First-principles data

## amorphous InGaZnO4 of low density (5.53 g/cm³), Ga atom (bonded to 4 O; 3.04 Å from the defect) at an O vacancy holding one H (charge -1; as H on metal; the missing O was bonded to 3 In and 1 Ga; nearest metals Zn at 1.4 Å, In at 1.8 Å, In at 2.3 Å, Ga at 3.0 Å and Ga at 3.5 Å)
HSE06 on r²SCAN geometries results
remark: such values missed their lab check; a learned potential made the glass; metals trap two of the electrons, and in HSE06 such forms are almost never as stable as charge +1; includes a lasting rearrangement of the glass
gallium-71 quadrupolar coupling C_Q: -7.2 MHz